Computed values

HfO2 (Pca21), F on O's site next to Y on Hf's site, charge +1, spin 1/2, on the O site with 3 Hf at a mean 2.10 Å, about C1 symmetry, nucleus: Hf with 7 O at 2.09 to 2.23 Å, 2.12 Å from the atom with the most spin | DD-PBE0 on HSE06 geometries (remark: the electron may be partly the host's own) | Voronoi spin population of the atom -0.010 electrons
diamond cubic silicon, Au(Si)–Se(Si), charge +2, spin 1/2, about Cs symmetry, nucleus: Si with 4 Si at 2.35 to 2.36 Å, 3.76 Å from the atom with the most spin, mean of 2 alike | r2SCAN on HSE06 geometries | Voronoi spin population of the atom 0.033 electrons
diamond-cubic Ge (Fd-3m), vacancy of Ge next to interstitial F, at the measured lattice, charge -1, spin 1, about Cs symmetry, nucleus: Ge with 4 Ge at 2.45 to 2.50 Å, 2.5 Å from the atom with the most spin, mean of 2 alike | r2SCAN on HSE06 geometries (remark: the ground state is unsure; probably depends on the cell's size) | Voronoi spin population of the atom 0.040 electrons
HfZrO4 (Pc), Rh on Hf's site, polar orthorhombic phase, Hf and Zr in alternate (001) planes, charge 0, spin 1/2, about C1 symmetry, nucleus: Zr with 7 O at 2.06 to 2.29 Å, 3.62 Å from the atom with the most spin | r2SCAN on HSE06 geometries | Voronoi spin population of the atom 0.007 electrons
zinc-blende indium phosphide, O(P)–S(P), charge +1, spin 1/2, about Cs symmetry, nucleus: In with 1 O at 2.31 Å and 3 P at 2.56 to 2.58 Å, 3.73 Å from the atom with the most spin | DD-PBE0 on HSE06 geometries (remark: this charge is never the stable one) | Voronoi spin population of the atom 0.056 electrons
monoclinic zirconia (P2_1/c), Cl(O)–Sc(Zr), charge -1, spin 1/2, on the O site with 3 Zr at a mean 2.09 Å, about C1 symmetry, nucleus: Zr with 7 O at 2.07 to 2.28 Å, 3.14 Å from the atom with the most spin | PBEsol on HSE06 geometries | Voronoi spin population of the atom 0.157 electrons
4H-silicon carbide (P6_3mc), Be dopant on a Si site adjacent to a vanadium dopant on a Si site, 4H polytype, charge -2, spin 1/2, on the hexagonal site of Si and the quasi-cubic site of Si, about Cs symmetry, nucleus: Si with 4 C at 1.85 to 1.89 Å, 2.96 Å from the atom with the most spin, mean of 2 alike | DD-PBE0 on HSE06 geometries | Voronoi spin population of the atom 0.007 electrons
cubic yttrium oxide (Ia-3), point defect Cu(Y), charge -1, spin 1/2, on the Y site with 6 O at a mean 2.28 Å, about C1 symmetry, nucleus: Y with 6 O at 2.24 to 2.37 Å, 3.33 Å from the atom with the most spin | r2SCAN on HSE06 geometries | Voronoi spin population of the atom -0.001 electrons